Compound	Symmetry	System	Functional	Adsorption energy of H by RPBE [eV]	Adsorption energy of S by RPBE [eV]	Adsorption energy of H less that of S by RPBE [eV]
(10-10) RhPtSb2 surface	P-6m2	slab: large	RPBE	-0.21	-0.14	-0.07